Relaxed structures from a DFT study of these cases:
- a Ga vacancy with added H near the interface of Al2O3 on GaN(0001)
- a Ga vacancy near the interface of Al2O3 on GaN(0001)

They can include metastable forms and reference structures, such as a clean host or a free molecule. Learned potentials proposed many of the starting structures, and made any amorphous part.

A periodic cell (Al52Ga74H5N75O79, charge +5, net moment 1 μB), relaxed in HSE06:
285
Lattice="11.4785 0 0 -0.4415 11.47 0 -0.3313 -0.3754 23.6772" pbc="T T T"
N 7.87 5.492 0.046
N 0.811 10.086 0.044
N 8.755 2.451 0.11
N 2.54 4.007 0.084
N 10.966 4.786 0.147
N 0.35 1.695 0.196
N 4.763 6.263 0.181
N 6.974 8.553 0.167
N 3.923 9.36 0.214
N 6.554 0.168 0.253
N 1.7 7.059 0.26
N 10.051 7.832 0.283
N 9.173 10.899 0.262
Ga 5.18 1.482 0.673
Ga 2.172 2.199 0.69
Ga 7.368 3.735 0.665
Ga 2.562 10.628 0.732
Ga 8.316 0.729 0.847
Ga 10.483 3.01 0.771
Ga 4.325 4.471 0.75
Ga 1.238 5.245 0.803
Ga 9.581 6.007 0.797
Ga 6.569 6.751 0.776
Ga 3.494 7.57 0.824
Ga 0.349 8.347 0.81
Ga 5.685 9.828 0.841
Ga 10.977 11.344 0.774
Ga 8.698 9.095 0.866
N 5.198 1.456 2.678
N 2.122 2.222 2.673
N 10.503 2.986 2.732
N 7.4 3.738 2.681
N 4.315 4.508 2.725
N 6.535 6.805 2.749
N 2.55 10.641 2.713
N 10.957 11.394 2.735
N 8.298 0.701 2.791
N 1.231 5.271 2.752
N 9.609 6.024 2.757
N 3.442 7.58 2.773
N 0.349 8.324 2.755
N 8.725 9.113 2.808
N 5.651 9.87 2.793
Ga 3.44 0.962 3.309
Ga 0.363 1.722 3.32
Ga 5.645 3.233 3.323
Ga 2.556 3.997 3.346
Ga 7.838 5.51 3.349
Ga 0.793 10.108 3.313
Ga 6.518 0.201 3.367
Ga 8.728 2.497 3.359
Ga 10.942 4.766 3.372
Ga 4.768 6.292 3.354
Ga 1.677 7.05 3.367
Ga 10.047 7.811 3.356
Ga 6.962 8.585 3.405
Ga 3.871 9.373 3.359
Ga 9.187 10.898 3.38
N 6.528 0.206 5.349
N 3.417 0.972 5.307
N 0.362 1.725 5.313
N 8.738 2.485 5.341
N 5.633 3.248 5.307
N 2.539 4.018 5.329
N 7.832 5.538 5.322
N 4.748 6.334 5.331
N 1.66 7.058 5.333
N 10.034 7.822 5.328
N 0.769 10.086 5.276
N 10.935 4.77 5.351
N 6.959 8.629 5.378
N 3.834 9.403 5.366
N 9.217 10.906 5.382
Ga -0.03 -0.064 5.848
Ga 2.481 10.678 5.836
Ga 5.186 1.472 5.921
Ga 2.109 2.249 5.94
Ga 10.504 2.984 5.942
Ga 7.399 3.758 5.929
Ga 4.314 4.538 5.906
Ga 9.592 6.041 5.942
Ga 6.524 6.827 5.939
Ga 3.41 7.598 5.938
Ga 0.321 8.32 5.892
Ga 8.306 0.7 5.957
Ga 1.215 5.287 5.964
Ga 8.746 9.115 5.963
Ga 5.613 9.902 5.955
N 0.248 8.112 7.849
N 8.357 0.659 7.949
N 5.153 1.456 7.905
N 10.516 2.951 7.94
N 7.399 3.751 7.898
N 4.305 4.565 7.87
N 9.573 6.035 7.919
N 6.524 6.866 7.907
N 3.376 7.641 7.926
N 5.532 9.93 7.938
N 2.105 10.704 7.904
N -0.147 11.267 7.914
N 2.095 2.259 7.95
N 1.195 5.298 7.97
N 8.764 9.139 7.955
Ga 6.519 0.224 8.549
Ga 8.721 2.48 8.528
Ga 5.621 3.283 8.484
Ga 2.573 4.069 8.535
Ga 7.808 5.548 8.539
Ga 4.753 6.356 8.479
Ga 6.94 8.667 8.51
N 0.917 10.714 8.471
Ga 3.433 1.109 8.642
Ga 10.882 4.788 8.563
Ga 1.667 7.076 8.603
Ga 9.99 7.789 8.612
Ga 3.782 9.388 8.587
Ga 9.236 10.867 8.637
Ga 0.386 1.832 8.678
H 0.72 10.227 10.096
N 5.589 3.298 10.414
N 4.745 6.386 10.412
N 6.47 0.288 10.502
N 8.708 2.503 10.467
N 2.576 4.053 10.501
N 10.846 4.807 10.545
N 7.778 5.571 10.508
N 6.988 8.738 10.454
N 3.778 9.455 10.527
N 3.353 0.979 10.576
N 0.324 1.725 10.642
N 1.655 7.121 10.603
N 10.045 7.798 10.581
N 9.275 10.934 10.589
Ga 7.345 3.765 11.042
Ga 1.192 5.268 11.021
Ga 6.49 6.918 11.037
Ga 8.243 0.742 11.149
Ga 10.409 3.031 11.145
Ga 4.361 4.615 11.07
Ga 3.466 7.628 11.127
Ga 5.635 9.968 11.076
O 0.727 10.134 11.109
Ga 5.164 1.58 11.172
Ga 2.106 2.328 11.232
Ga 8.765 9.152 11.154
Ga 9.475 6.028 11.292
Ga 0.242 8.098 11.429
Ga 2.658 10.737 11.369
Ga 11.227 0.128 11.565
H 8.372 0.614 12.681
O 7.242 3.368 12.847
O 1.005 5.125 12.837
O 6.581 7.428 12.791
O 4.807 1.867 12.948
O 4.703 4.751 12.925
O 3.887 7.555 12.907
O 5.351 10.033 12.9
O 1.768 2.566 13.032
O 9.15 8.961 12.982
O 10.316 2.994 13.066
O 9.007 6.142 13.153
O 0.221 7.898 13.314
O 2.571 10.899 13.251
O -0.041 0.048 13.501
Al 8.115 7.657 13.65
Al 5.542 3.28 13.761
Al 0.379 3.7 13.787
Al 5.327 8.363 13.845
Al 8.613 2.893 13.885
Al 4.034 6.086 13.906
Al 4.256 10.868 14.015
Al 0.826 6.372 14.078
Al 1.141 11.143 14.337
Al 10.465 8.963 14.364
Al 2.705 2.514 14.539
O 8.559 1.273 14.697
O 2.463 6.171 14.745
O -0.373 5.197 14.803
O 6.994 8.553 14.847
Al 10.112 0.426 14.945
O 4.091 3.523 15.03
Al 9.276 5.694 14.969
O 5.112 6.844 15.033
O 4.336 9.429 15.031
O 5.216 0.608 15.172
O 6.639 2.924 15.197
O 8.947 3.964 15.178
O 9.635 7.564 15.177
O 0.58 9.725 15.246
O 9.401 10.202 15.247
O 1.274 3.292 15.33
O 2.174 0.973 15.382
Al 6.931 1.142 15.584
O 7.519 5.873 15.695
Al 7.923 9.58 15.974
Al 6.503 7.258 16.157
O 10.8 1.36 16.276
Al 7.466 4.131 16.337
O 7.023 10.982 16.401
Al 2.452 6.493 16.499
Al -0.15 5.011 16.612
Al 0.972 2.015 16.654
O 0.743 6.482 16.702
Al 4.093 9.147 16.729
Al 4.347 3.945 16.764
O 2.567 8.243 16.758
Al 4.667 0.882 16.857
Al 0.966 9.1 16.923
O 9.733 5.753 16.987
O 7.949 8.223 17.103
Al 9.594 7.536 17.171
O 6.289 1.459 17.297
O 3.811 2.348 17.36
O 5.942 4.446 17.391
O 3.234 5.204 17.392
O 5.315 7.992 17.356
O 10.768 8.859 17.427
O -0.003 3.465 17.466
O 4.026 10.737 17.54
Al 9.863 2.344 17.708
O 8.616 3.633 17.71
Al 7.294 0.262 18.017
O 1.574 1.41 18.23
O 8.839 0.956 18.266
O 1.578 9.835 18.462
Al 9.095 5.141 18.691
O 9.738 7.218 19.014
Al 3.316 2.322 19.119
Al 5.088 7.647 19.092
Al 10.307 9.273 19.145
Al 5.906 4.61 19.239
Al 1.581 -0.058 19.252
O 2.135 3.698 19.346
O 8.712 10.08 19.343
O 6.005 10.801 19.25
O -0.58 10.98 19.301
O 10.603 2.14 19.369
Al 0.326 3.428 19.425
O 10.767 4.932 19.397
Al 2.934 5.324 19.394
O 4.658 5.98 19.408
O 1.683 6.645 19.388
O 3.772 8.803 19.409
Al 4.181 10.627 19.457
Al 9.919 0.477 19.607
O 3.471 0.564 19.624
O 4.824 3.254 19.699
O 7.58 5.117 19.672
Al 1.968 8.437 19.668
Al -0.183 6.644 19.822
O 6.513 8.071 19.946
Al 7.16 9.644 19.887
O 0.153 8.481 20.096
O 1.625 -0.311 21.14
O 9.3 0.628 21.318
O 6.758 2.098 21.327
O 0.53 3.588 21.318
O 3.048 5.138 21.307
O 4.029 10.594 21.36
O 3.381 2.276 21.5
O 5.827 4.776 21.511
O 10.786 6.287 21.547
O 2.072 8.63 21.481
Al 5.267 2.939 21.572
O 8.993 3.845 21.584
O 7.272 9.73 21.646
Al 3.194 0.436 21.693
Al 7.628 5.112 21.657
O 8.03 6.897 21.72
O 4.845 7.626 21.746
O 10.05 9.254 21.729
Al 0.5 9.57 21.773
Al 8.364 2.128 21.897
Al 2.236 3.644 21.877
Al 6.647 8.049 21.907
Al 10.623 4.505 21.954
Al 4.491 5.884 21.996
Al 3.688 8.979 22.044
Al 9.637 7.513 22.129
Al 8.788 10.483 22.112
H 6.258 -0.249 22.911
H -0.001 1.312 22.854
H 1.38 6.705 22.919
N 5.268 2.863 23.645
N 3.113 0.516 23.657

A periodic cell (Al52Ga74H5N75O79, charge +5, net moment 1 μB), relaxed in HSE06:
285
Lattice="11.4785 0 0 -0.4415 11.47 0 -0.3313 -0.3754 23.6772" pbc="T T T"
N 3.453 0.885 0
N 7.875 5.483 0.032
N 8.76 2.447 0.103
N 2.545 4.002 0.066
N 10.969 4.777 0.123
N 6.992 8.537 0.15
N 0.825 10.082 0.089
N 6.57 0.166 0.224
N 0.35 1.691 0.183
N 4.778 6.246 0.151
N 1.705 7.044 0.235
N 3.938 9.357 0.229
N 10.057 7.817 0.273
N 9.176 10.895 0.254
Ga 5.206 1.485 0.646
Ga 2.167 2.206 0.663
Ga 7.375 3.73 0.655
Ga 4.331 4.46 0.729
Ga 2.587 10.625 0.707
Ga 8.324 0.729 0.837
Ga 10.483 3.011 0.76
Ga 1.236 5.228 0.78
Ga 9.584 5.989 0.778
Ga 6.577 6.739 0.759
Ga 3.505 7.538 0.777
Ga 0.349 8.312 0.781
Ga 8.709 9.086 0.849
Ga 5.724 9.826 0.806
Ga 10.965 11.353 0.751
N 5.229 1.458 2.647
N 2.106 2.233 2.647
N 10.507 2.976 2.724
N 7.409 3.731 2.671
N 4.319 4.488 2.706
N 1.226 5.262 2.728
N 9.611 6.007 2.737
N 6.541 6.796 2.733
N 3.449 7.533 2.721
N 8.304 0.697 2.781
N 0.352 8.299 2.757
N 8.738 9.106 2.789
N 5.697 9.867 2.751
N 10.956 11.391 2.751
N 2.575 10.633 2.86
Ga 0.767 10.082 3.117
Ga 3.473 1.063 3.249
Ga 0.364 1.732 3.337
Ga 5.663 3.235 3.324
Ga 2.557 4.006 3.342
Ga 7.842 5.499 3.347
Ga 4.784 6.261 3.345
Ga 10.026 7.787 3.343
Ga 3.97 9.275 3.274
Ga 6.529 0.197 3.366
Ga 8.732 2.493 3.365
Ga 10.941 4.758 3.373
Ga 1.696 7.019 3.351
Ga 6.984 8.568 3.399
Ga 9.169 10.886 3.384
Ga 2.631 10.676 5.223
N 6.514 0.2 5.338
N 3.43 1.023 5.261
N 0.357 1.722 5.324
N 8.735 2.479 5.337
N 5.632 3.241 5.299
N 2.538 4.011 5.311
N 10.932 4.77 5.343
N 7.821 5.527 5.311
N 4.747 6.321 5.312
N 1.672 7.032 5.299
N 9.998 7.801 5.295
N 3.903 9.33 5.272
N 6.963 8.619 5.362
N 9.196 10.894 5.368
N 0.801 10.091 5.508
Ga 11.361 -0.014 5.916
Ga 7.392 3.752 5.946
Ga 4.313 4.53 5.917
Ga 6.518 6.819 5.946
Ga 3.411 7.573 5.943
Ga 0.268 8.158 5.899
Ga 8.287 0.703 5.977
Ga 5.194 1.478 5.957
Ga 2.101 2.259 5.975
Ga 10.49 2.996 5.975
Ga 1.216 5.264 5.983
Ga 9.569 6.018 5.96
Ga 8.735 9.103 5.984
Ga 5.632 9.892 5.967
H 1.052 9.984 6.504
N 0.231 8.126 7.825
N 8.335 0.663 7.947
N 5.112 1.459 7.916
N 2.089 2.335 7.938
N 10.508 2.966 7.946
N 7.383 3.753 7.901
N 4.301 4.581 7.867
N 9.558 6.044 7.918
N 6.513 6.875 7.902
N 3.36 7.65 7.906
N 8.748 9.142 7.948
N 5.508 9.934 7.928
N 0.191 -0.07 8.023
N 1.184 5.325 7.963
N 0.801 10.501 8.218
N 2.004 10.801 8.309
Ga 8.716 2.485 8.543
Ga 5.6 3.283 8.504
Ga 2.562 4.103 8.549
Ga 4.743 6.365 8.487
Ga 6.934 8.675 8.524
Ga 6.492 0.236 8.567
Ga 10.873 4.794 8.573
Ga 7.798 5.553 8.551
Ga 1.635 7.113 8.613
Ga 9.997 7.806 8.623
Ga 3.772 9.372 8.614
Ga 9.246 10.873 8.64
Ga 3.355 1.12 8.669
Ga 0.389 1.803 8.676
N 5.578 3.311 10.427
N 4.729 6.405 10.411
N 6.455 0.301 10.507
N 8.7 2.513 10.475
N 2.561 4.087 10.507
N 10.836 4.817 10.545
N 7.774 5.588 10.512
N 6.969 8.753 10.456
N 3.757 9.476 10.539
N 3.333 1.001 10.607
N 0.324 1.736 10.65
N 1.633 7.16 10.599
N 10.047 7.824 10.581
N 9.257 10.95 10.59
Ga 7.342 3.777 11.05
Ga 1.172 5.312 11.016
Ga 6.477 6.931 11.035
Ga 10.417 3.025 11.146
Ga 4.346 4.632 11.078
Ga 3.444 7.647 11.136
Ga 8.758 9.17 11.15
Ga 5.606 9.986 11.086
Ga 8.242 0.744 11.157
Ga 5.134 1.584 11.185
Ga 2.088 2.352 11.239
Ga 9.486 6.061 11.286
O 0.701 10.141 11.316
Ga 2.522 10.726 11.348
Ga 0.261 8.263 11.406
Ga 11.305 0.053 11.511
H 8.311 0.64 12.693
O 1.002 5.137 12.831
O 6.556 7.428 12.79
O 7.249 3.404 12.861
O 4.691 4.776 12.931
O 3.861 7.558 12.918
O 5.36 10.028 12.912
O 4.807 1.903 12.961
O 1.769 2.601 13.044
O 9.128 8.971 12.986
O 10.317 3.031 13.069
O 8.997 6.163 13.154
O 0.194 7.909 13.311
O 2.586 10.944 13.264
O -0.054 0.106 13.535
Al 8.092 7.67 13.63
Al 5.546 3.31 13.757
Al 0.386 3.716 13.785
Al 5.31 8.364 13.844
Al 8.631 2.91 13.878
Al 4.002 6.094 13.925
Al 0.811 6.399 14.035
Al 4.245 10.87 14.003
Al 1.135 11.167 14.316
Al 10.469 8.962 14.359
Al 2.706 2.533 14.541
O 8.576 1.295 14.708
O -0.37 5.24 14.819
O 2.423 6.193 14.771
Al 10.136 0.429 14.917
O 6.992 8.545 14.852
O 4.083 3.559 15.033
Al 9.272 5.717 14.953
O 5.099 6.846 15.044
O 4.326 9.431 15.03
O 5.226 0.606 15.161
O 6.629 2.934 15.203
O 8.955 3.985 15.177
O 9.653 7.565 15.208
O 0.596 9.748 15.245
O 9.407 10.206 15.243
O 1.265 3.312 15.343
O 2.168 0.995 15.394
Al 6.938 1.147 15.567
O 7.519 5.877 15.703
Al 7.934 9.58 15.965
Al 6.503 7.263 16.154
O 10.806 1.346 16.288
Al 7.469 4.131 16.321
O 7.019 10.977 16.385
Al 2.417 6.484 16.529
Al 0.979 2.009 16.641
Al -0.168 4.997 16.617
Al 4.085 9.141 16.719
Al 4.674 0.878 16.835
Al 4.356 3.955 16.76
O 2.554 8.239 16.776
O 0.738 6.428 16.853
Al 0.977 9.146 16.918
O 9.713 5.745 17.049
O 7.957 8.238 17.116
Al 9.608 7.543 17.184
O 6.29 1.456 17.291
O 3.82 2.348 17.343
O 5.949 4.449 17.397
O 3.25 5.21 17.416
O 5.314 7.997 17.359
O 10.788 8.882 17.416
O -0.015 3.455 17.482
O 4.027 10.737 17.539
Al 9.871 2.291 17.688
O 8.608 3.569 17.69
Al 7.29 0.251 17.997
O 1.591 1.423 18.242
O 8.843 0.915 18.267
O 1.602 9.848 18.474
Al 9.086 5.031 18.673
O 9.789 7.324 19.046
Al 3.296 2.313 19.077
Al 5.095 7.646 19.086
Al 10.324 9.247 19.143
Al 5.902 4.6 19.233
O 6.014 10.788 19.242
Al 1.585 -0.056 19.259
O -0.565 10.972 19.306
O 10.594 2.123 19.368
Al 0.316 3.414 19.411
O 2.131 3.695 19.359
O 10.737 4.923 19.437
Al 2.937 5.321 19.387
O 4.667 5.983 19.435
O 1.698 6.65 19.43
O 3.786 8.805 19.436
O 8.74 10.077 19.405
Al 4.188 10.629 19.444
Al 9.922 0.452 19.609
O 3.475 0.567 19.639
O 4.809 3.248 19.693
O 7.588 5.091 19.662
Al 1.984 8.442 19.68
Al -0.17 6.652 19.813
O 6.522 8.059 19.945
Al 7.17 9.634 19.878
O 0.19 8.51 20.129
O 1.631 -0.308 21.162
O 9.311 0.625 21.327
O 6.759 2.083 21.322
O 0.532 3.562 21.314
O 3.054 5.129 21.305
O 4.048 10.602 21.368
O 3.399 2.267 21.532
O 5.839 4.76 21.496
O 2.094 8.636 21.509
Al 5.266 2.927 21.551
O 8.995 3.833 21.575
Al 7.636 5.098 21.638
O 10.814 6.291 21.55
O 7.273 9.719 21.645
Al 3.209 0.436 21.678
O 8.045 6.881 21.709
O 4.859 7.626 21.758
O 10.074 9.25 21.769
Al 0.512 9.562 21.762
Al 8.368 2.118 21.886
Al 2.241 3.634 21.851
Al 10.628 4.501 21.917
Al 6.662 8.035 21.888
Al 4.505 5.876 21.959
Al 3.712 8.984 22.036
Al 9.649 7.504 22.111
Al 8.793 10.472 22.093
H -0.013 1.308 22.841
H 6.281 -0.243 22.882
H 1.369 6.686 22.893
N 5.28 2.86 23.633

A periodic cell (Al52Ga74H5N75O79, charge +5, net moment 1 μB), relaxed in HSE06:
285
Lattice="11.4785 0 0 -0.4415 11.47 0 -0.3313 -0.3754 23.6772" pbc="T T T"
N 7.873 5.49 0.042
N 0.813 10.086 0.05
N 8.757 2.451 0.103
N 2.544 4.003 0.079
N 10.969 4.784 0.137
N 6.554 0.165 0.244
N 0.353 1.69 0.203
N 4.767 6.258 0.176
N 6.975 8.547 0.16
N 3.927 9.357 0.212
N 1.704 7.054 0.253
N 10.056 7.826 0.276
N 9.175 10.896 0.268
Ga 5.183 1.481 0.668
Ga 2.179 2.198 0.682
Ga 7.37 3.734 0.661
Ga 4.328 4.467 0.744
Ga 2.57 10.626 0.726
Ga 8.312 0.732 0.832
Ga 10.483 3.012 0.76
Ga 1.24 5.24 0.796
Ga 9.585 6.002 0.791
Ga 6.572 6.745 0.77
Ga 3.498 7.564 0.816
Ga 0.353 8.34 0.801
Ga 5.69 9.824 0.834
Ga 10.98 11.339 0.778
Ga 8.699 9.081 0.852
N 5.2 1.455 2.674
N 2.132 2.221 2.668
N 10.504 2.988 2.724
N 7.405 3.734 2.678
N 4.321 4.501 2.718
N 1.235 5.265 2.743
N 6.54 6.796 2.743
N 0.356 8.318 2.747
N 2.562 10.637 2.712
N 8.289 0.706 2.775
N 9.615 6.019 2.751
N 3.448 7.572 2.764
N 8.725 9.095 2.791
N 5.66 9.866 2.787
N 10.958 11.39 2.761
Ga 3.447 0.961 3.309
Ga 0.374 1.744 3.293
Ga 5.651 3.23 3.325
Ga 2.565 3.999 3.346
Ga 7.846 5.505 3.35
Ga 4.776 6.283 3.347
Ga 3.884 9.36 3.346
Ga 0.816 10.088 3.297
Ga 9.153 10.882 3.328
Ga 6.516 0.2 3.364
Ga 8.732 2.496 3.358
Ga 10.947 4.766 3.374
Ga 1.683 7.041 3.363
Ga 10.054 7.803 3.353
Ga 6.965 8.572 3.397
N 6.529 0.204 5.346
N 3.423 0.968 5.31
N 0.37 1.729 5.315
N 8.749 2.48 5.338
N 5.642 3.242 5.307
N 2.547 4.017 5.321
N 10.943 4.763 5.35
N 7.844 5.532 5.321
N 4.761 6.322 5.321
N 1.664 7.056 5.319
N 10.046 7.818 5.316
N 0.785 10.093 5.287
N 9.178 10.886 5.341
N 6.967 8.616 5.37
N 3.852 9.384 5.354
Ga 11.398 -0.069 5.58
Ga 2.518 10.665 5.814
Ga 5.192 1.473 5.938
Ga 7.408 3.754 5.937
Ga 4.322 4.532 5.911
Ga 6.532 6.814 5.939
Ga 3.415 7.573 5.925
Ga 0.328 8.309 5.92
Ga 5.631 9.893 5.939
Ga 8.304 0.703 5.958
Ga 2.125 2.255 5.962
Ga 10.508 2.986 5.966
Ga 1.222 5.286 5.97
Ga 9.605 6.037 5.95
Ga 8.753 9.091 5.96
N 0.272 8.146 7.845
N 8.38 0.649 7.942
N 5.155 1.458 7.915
N 2.133 2.324 7.94
N 10.546 2.933 7.95
N 7.415 3.744 7.904
N 4.329 4.575 7.872
N 9.588 6.033 7.921
N 6.54 6.865 7.909
N 3.385 7.625 7.906
N 8.778 9.125 7.944
N 5.55 9.925 7.934
N 1.203 5.303 7.966
N 2.208 10.785 7.967
N 0.893 10.466 8.155
N -0.054 11.294 8.218
Ga 6.528 0.231 8.521
Ga 8.749 2.474 8.529
Ga 5.628 3.275 8.488
Ga 2.59 4.091 8.539
Ga 7.828 5.544 8.542
Ga 4.765 6.361 8.475
Ga 6.959 8.662 8.493
Ga 3.771 9.409 8.454
Ga 3.391 1.066 8.619
Ga 10.896 4.775 8.563
Ga 1.653 7.082 8.588
Ga 10.039 7.791 8.61
Ga 9.262 10.841 8.634
Ga 0.451 1.802 8.676
H 2.382 9.143 10.083
N 5.598 3.295 10.421
N 4.76 6.392 10.414
N 7.028 8.727 10.447
N 3.327 9.388 10.405
N 6.483 0.303 10.47
N 8.72 2.51 10.472
N 2.578 4.082 10.508
N 10.841 4.798 10.543
N 7.791 5.576 10.514
N 3.344 1.004 10.589
N 1.627 7.117 10.606
N 10.081 7.797 10.581
N 9.275 10.945 10.584
N 0.34 1.728 10.658
Ga 7.355 3.769 11.049
Ga 1.17 5.284 11.018
Ga 6.502 6.906 11.048
Ga 8.291 0.766 11.144
Ga 10.433 3.018 11.147
Ga 4.365 4.61 11.068
Ga 3.44 7.556 11.147
Ga 8.84 9.147 11.145
Ga 5.149 1.573 11.158
Ga 2.102 2.359 11.24
Ga 5.945 10.06 11.178
Ga 9.499 6.041 11.293
Ga 0.273 8.229 11.442
O 0.682 10.137 11.368
Ga 2.476 10.814 11.423
Ga -0.171 0.057 11.531
H 8.252 0.538 12.672
O 1.002 5.126 12.835
O 6.572 7.465 12.786
O 5.253 10.008 12.827
O 7.254 3.38 12.855
O 4.705 4.727 12.929
O 3.874 7.527 12.912
O 4.905 1.784 12.958
O 9.143 8.978 12.984
O 1.785 2.59 13.054
O 10.311 3.017 13.068
O 8.992 6.157 13.152
O 0.203 7.893 13.335
O 2.565 10.98 13.303
O -0.069 0.118 13.554
Al 8.112 7.674 13.654
Al 5.554 3.251 13.759
Al 0.37 3.714 13.788
Al 5.295 8.351 13.849
Al 8.624 2.908 13.89
Al 4.024 6.055 13.921
Al 4.245 10.933 13.994
Al 0.82 6.381 14.062
Al 10.471 8.969 14.37
Al 1.105 11.18 14.353
Al 2.665 2.538 14.587
O 8.558 1.282 14.686
O -0.381 5.223 14.803
O 2.451 6.162 14.754
O 6.979 8.569 14.846
Al 10.119 0.436 14.94
O 4.084 3.516 15.032
Al 9.271 5.709 14.965
O 5.103 6.847 15.031
O 4.346 9.464 15
O 5.227 0.616 15.194
O 6.637 2.933 15.209
O 8.947 3.978 15.186
O 9.616 7.576 15.182
O 0.575 9.743 15.253
O 9.397 10.208 15.252
O 2.133 1.002 15.426
O 1.237 3.322 15.355
Al 6.94 1.154 15.596
O 7.512 5.883 15.695
Al 7.922 9.588 15.977
Al 6.501 7.269 16.156
O 10.775 1.365 16.303
Al 7.466 4.142 16.339
O 7.026 10.992 16.409
Al 2.442 6.494 16.507
Al -0.153 5.005 16.607
Al 0.948 2.015 16.674
O 0.743 6.468 16.749
O 2.566 8.251 16.738
Al 4.091 9.16 16.699
Al 4.351 3.946 16.768
Al 4.674 0.887 16.872
Al 0.966 9.114 16.92
O 9.728 5.757 16.997
O 7.941 8.229 17.106
Al 9.59 7.541 17.173
O 6.292 1.468 17.313
O 5.306 8.005 17.346
O 3.809 2.351 17.366
O 5.943 4.454 17.394
O 3.241 5.209 17.394
O 10.769 8.861 17.425
O -0.016 3.469 17.486
O 4.026 10.737 17.538
Al 9.852 2.341 17.721
O 8.609 3.631 17.714
Al 7.29 0.264 18.026
O 8.83 0.957 18.288
O 1.568 1.427 18.257
O 1.581 9.838 18.463
Al 9.095 5.134 18.69
O 9.743 7.237 19.021
Al 3.307 2.324 19.121
Al 5.085 7.652 19.082
Al 10.308 9.268 19.143
Al 5.905 4.614 19.239
Al 1.58 -0.057 19.257
O 6.003 10.796 19.254
O -0.579 10.978 19.302
O 10.596 2.139 19.383
Al 0.322 3.426 19.425
O 2.133 3.706 19.351
O 10.757 4.932 19.417
Al 2.935 5.329 19.393
O 4.66 5.986 19.409
O 1.687 6.65 19.397
O 3.77 8.803 19.419
O 8.715 10.079 19.353
Al 4.179 10.624 19.455
Al 9.92 0.473 19.614
O 3.472 0.563 19.624
O 4.821 3.258 19.699
O 7.58 5.119 19.672
Al 1.968 8.44 19.672
Al -0.18 6.647 19.819
O 6.511 8.069 19.941
Al 7.162 9.641 19.887
O 0.157 8.487 20.101
O 1.625 -0.31 21.144
O 9.303 0.624 21.326
O 6.759 2.095 21.323
O 0.532 3.582 21.319
O 3.05 5.139 21.307
O 4.032 10.595 21.361
O 3.383 2.274 21.497
O 5.829 4.774 21.508
O 10.796 6.292 21.548
O 2.073 8.632 21.487
Al 5.268 2.938 21.565
O 8.993 3.845 21.58
O 7.274 9.725 21.646
Al 3.198 0.435 21.688
Al 7.63 5.111 21.651
O 8.033 6.895 21.716
O 4.848 7.624 21.747
O 10.054 9.254 21.737
Al 0.5 9.569 21.772
Al 8.366 2.128 21.89
Al 2.237 3.644 21.869
Al 10.625 4.507 21.939
Al 6.648 8.044 21.899
Al 4.494 5.883 21.99
Al 3.691 8.978 22.039
Al 9.64 7.511 22.122
Al 8.79 10.479 22.114
H 6.251 -0.252 22.901
H 0.001 1.299 22.861
H 1.383 6.7 22.911
N 5.271 2.86 23.641
N 3.117 0.514 23.655
